Calculated properties

Within RPBE at r2SCAN's lattice, a C_i-N_i pair in diamond cubic Si (charge state 0, Cs symmetry) is found to have a mean distance from N to 3 Si neighbours (for the defect's N, 64-site cell, one k-point) of 1.755 Å and a mean distance from C to 3 Si neighbours (for the defect's C, 64-site cell, one k-point) of 1.816 Å.

An As_Si-N_C pair in 4H-SiC (4H polytype, charge state 0, point group Cs) was studied in HSE06 at r2SCAN's lattice, where its mean distance from N to 3 Si neighbours (for the defect's N) equals 1.753 Å.